compound & symmetry & system & functional & remark & quadrupole coupling constant C$_{Q}$(²⁷Al) [MHz] & η$_{Q}$ \\
\hline
alpha-alumina & #167 & $\mathrm{N_{O}}$-$\mathrm{N_{O}}$ associate, charge -1, spin 1/2, about C1 symmetry, nucleus: Al with 5 O at 1.87 to 2.01 Å and 1 N at 1.98 Å, 1.98 Å from the atom with the most spin & hybrid DFT (HSE06) & the sign means little, as η is near 1 & -3.61 & 0.98 \\